PET-OMat-S (machine-learned potential) run on Mn3Rh (Pm-3m) finished: average volume per atom = 12.8 Å3/atom